r²SCAN+rVV10 gives the (110) cubic ordered Mg$_{0.75}$Cd$_{0.25}$Se surface (P$\bar{4}$3m) (top layer MgCdSe$_2$, then Mg$_2$Se$_2$, from the bulk band edges) an ionization potential (IP) of 6.56 eV. r2SCAN gives the (102) tetragonal CaSiP$_2$ surface (P4$_1$2$_1$2) (top layer 2 Ca (out of Ca$_3$Si), then Si (out of Ca$_3$Si) and P and, on the other side, top layer P, then 3 Ca (out of Ca$_3$Si), CaSi (out of Ca$_3$Si) and P) an average surface energy of 0.78 J/m^2 and a mean tensile surface stress averaged over in-plane directions of -0.2 N/m. r2SCAN predicts that the (001) surface of TiO(SO4) (Pnma) (ending in O over Ti, from the bulk band edges) has a CBM depth below vacuum of 4.41 eV. r2SCAN predicts that H at an interstitial site (H$_{\mathrm{i}}$) in A-type lanthanum oxide has a transition level ε(1-/1+) measured from the VBM of 2.55 eV.